DFT results

1. LaScP [I4/mmm]: PBEsol density of states within about 0.4 eV of the Fermi energy 1.210 states/eV per atom
2. AgZn₂MnS₄ [I4̄2m], substitutional Sb impurity at the S site (SbS), substitution level 1/16: r²SCAN density of states within about 0.4 eV of the Fermi energy 0.266 states/eV per atom, degree of spin polarisation around EF 76.80 %, total spin magnetic moment of the cell 15.01 μ_B, highest spin moment of any atom 4.015 μ_B
3. Co2PtNi [I4/mmm], neutral Pt-on-Co antisite, 36-atom cell: r²SCAN density of states within about 0.4 eV of the Fermi energy 0.800 states/eV per atom, degree of spin polarisation around EF -64.39 %, total spin magnetic moment of the cell 44.01 μ_B, highest spin moment of any atom 2.092 μ_B
4. TiPt₆Ga [P4/mmm], neutral vacancy on the Pt sublattice (VPt) (next to 8 Pt and 4 Ti), simulation box of 32 atoms: HSE06 density of states within about 0.4 eV of the Fermi energy 0.365 states/eV per atom
5. niobium trisulfide-I, substitutional Ti impurity at the Nb site (TiNb) (site 2 of 2), substitution level 1/8: rVV10 density of states within about 0.4 eV of the Fermi energy 0.263 states/eV per atom
6. Cu₇Sn [Fm3̄m], substitutional Bi impurity at the Sn site (BiSn), substitution level 1/4: PBEsol density of states within about 0.4 eV of the Fermi energy 0.311 states/eV per atom
7. Ca₂Au₈Sn [P1̄], neutral Ca self-interstitial (Caᵢ), simulation box of 33 atoms: PBEsol (remark: doubtful: the cell, or its vacuum, may be too small for this result) density of states within about 0.4 eV of the Fermi energy 0.311 states/eV per atom
8. 1T-TaS2 [P-3m1]: rVV10 density of states within about 0.4 eV of the Fermi energy 0.486 states/eV per atom
9. V₂NAs [P6₃/mmc]: LDA (VWN) density of states within about 0.4 eV of the Fermi energy 0.792 states/eV per atom
10. Mg₂Ir₅AlB₂ [P4/mbm], substitutional Co impurity at the Ir site (CoIr) (4-fold site), substitution level 1/20: HSE06 density of states within about 0.4 eV of the Fermi energy 0.205 states/eV per atom
11. Nb₃B₄ [C2/m], substitutional Ti impurity at the Nb site (TiNb) (7-fold site), substitution level 1/15: SG4 density of states within about 0.4 eV of the Fermi energy 0.293 states/eV per atom
12. Nb₄VN₅ [P6̄m2], substitutional H impurity at the N site (H_N) (site 2 of 3), substitution level 1/20: HSE03 density of states within about 0.4 eV of the Fermi energy 0.180 states/eV per atom
13. Sc₂Pt₉Bi [P4/mmm]: PBEsol density of states within about 0.4 eV of the Fermi energy 0.505 states/eV per atom
14. Co₁₁Pd₃ [P3m1], substitutional Ni impurity at the Pd site (NiPd) (site 3 of 3), x_Ni = 11.1%: r²SCAN density of states within about 0.4 eV of the Fermi energy 0.735 states/eV per atom, degree of spin polarisation around EF -64.65 %, highest spin moment of any atom 1.922 μ_B
15. RuCo₂Ni₃Al₆ [I4mm], neutral vacancy on the Al sublattice (VAl) (site 3 of 3), simulation box of 24 atoms: HSE06 density of states within about 0.4 eV of the Fermi energy 0.261 states/eV per atom, degree of spin polarisation around EF 12.15 %, total spin magnetic moment of the cell 4.927 μ_B, highest spin moment of any atom 1.449 μ_B
16. NbW₅Mo₂ [I4/mmm], neutral Mo on the Nb site (MoNb), simulation box of 32 atoms: r²SCAN density of states within about 0.4 eV of the Fermi energy 0.427 states/eV per atom
17. Ga₄AlN₄P [Imm2]: r2SCAN+D3(BJ)+SOC density of states within about 0.4 eV of the Fermi energy 0.041 states/eV per atom
18. YAlGe [I4/mmm], substitutional Zn impurity at the Al site (ZnAl), substitution level 1/10: r²SCAN density of states within about 0.4 eV of the Fermi energy 0.374 states/eV per atom
19. anti-CdI2-type tantalum hemicarbide, substitutional Ni impurity at the Ta site (NiTa), substitution level 1/18: r2SCAN+rVV10 density of states within about 0.4 eV of the Fermi energy 0.316 states/eV per atom
20. PtZn₃ [Pm3̄m], neutral vacancy on the Pt sublattice (VPt), simulation box of 32 atoms: PBEsol density of states within about 0.4 eV of the Fermi energy 0.310 states/eV per atom
21. Ti₄CO₃ [Pm3̄m]: WC density of states within about 0.4 eV of the Fermi energy 0.579 states/eV per atom, highest phonon frequency at q = 0 for the cell used in the calculation 612.7 cm⁻¹
22. PdTe2 [P-3m1], N substituting for Te, 1 in 18: r²SCAN density of states within about 0.4 eV of the Fermi energy 0.466 states/eV per atom
23. La₂Rh₄GaSn₃ [P4̄m2], neutral Ga on the La site (GaLa), simulation box of 30 atoms: HSE06 density of states within about 0.4 eV of the Fermi energy 0.404 states/eV per atom
24. YTi₂Co₂ [I4/mmm], substitutional Cu impurity at the Co site (CuCo), substitution level 1/10: LDA density of states within about 0.4 eV of the Fermi energy 0.858 states/eV per atom